DFT results

Task: estimate the r2SCAN+rVV10 result for C6H18N8O6S2 (P-1, No. 2).
Answer: distance to the next valence band 0.00 eV

Q: What does r2SCAN+rVV10 give for Ba2ZnSbTe5 (Cmc21, No. 36)?
A: The plasma frequency is 3.32 eV, the rms Fermi velocity is 8.17 ×10⁵ m/s, the resistivity times mean free path is 39.6 ×10⁻¹⁶ Ω m², the lowest plasma frequency is 0.13 eV, the highest plasma frequency is 4.20 eV and the resistivity times mean free path along best axis is 24.3 ×10⁻¹⁶ Ω m².

Task: estimate the r²SCAN result for Ca2ZrNbN4 (P2/m, No. 10).
Answer: absorption of a small sphere in water (400 to 700 nm) 5.8 μm²/μm³ and absorption of a small sphere in water (700 to 1350 nm) 21 μm²/μm³

Q: What does r²SCAN give for TaRhPd (Cmcm, No. 63) (remark: metallic, and in good metals electrons carry most of the heat)?
A: The bulk over shear modulus is 3.99, the longitudinal sound speed is 4.79 km/s, the transverse sound speed is 2.07 km/s, the mean sound speed is 2.34 km/s, the Debye temperature is 280 K and the minimum lattice thermal conductivity is 0.80 W/(m K).

Task: estimate the r²SCAN result for Li2CeNpSe4 (P2/m, No. 10).
Answer: mean electron mass 0.52 m_e

Task: estimate the r²SCAN result for TiFe14Ga (Cmmm).
Answer: volume 12.0 Å³/atom

Q: What does r²SCAN give for ScAlF6 (R-3, No. 148)?
A: The bulk over shear modulus is 0.54, the longitudinal sound speed is 4.94 km/s, the transverse sound speed is 3.61 km/s, the mean sound speed is 3.90 km/s, the Debye temperature is 493 K and the minimum lattice thermal conductivity is 1.2 W/(m K).

Q: What does r²SCAN give for Ag4Se2S (C2/m, No. 12)?
A: The electrons per atom (filled shells, Ag 4d) is 9.8, the band centre from the Fermi level (filled shells, Ag 4d) is -4.10 eV, the electrons per atom (filled shells, Se 4p) is 4.5, the band centre from the Fermi level (filled shells, Se 4p) is -3.69 eV, the electrons per atom (filled shells, S 3p) is 5.0 and the band centre from the Fermi level (filled shells, S 3p) is -3.34 eV.

Task: estimate the r²SCAN result for PrRh3B2 (P6/mmm, No. 191).
Answer: states at the Fermi level per eV per atom of its element (Pr 5d) 0.75, states at the Fermi level per eV per atom of its element (Rh 4d) 0.48 and states at the Fermi level per eV per atom of its element (B 2p) 0.31

Task: estimate the r²SCAN result for YScPd2 (P4/mmm, No. 123).
Answer: colour CIELAB (L*) 73, colour CIELAB (a*) 6, colour CIELAB (b*) 18 and colour CIELAB (C*) 19

Task: estimate the r²SCAN result for TiPd2In2 (Pmmn) (remark: metallic, and in good metals electrons carry most of the heat).
Answer: bulk over shear modulus 3.04, longitudinal sound speed 4.44 km/s, transverse sound speed 2.12 km/s, mean sound speed 2.39 km/s, Debye temperature 266 K and minimum lattice thermal conductivity 0.68 W/(m K)

Q: What does HSE06 give for C11H7ClO3 (P-1, No. 2)?
A: The calculated band gap is 3.13 eV.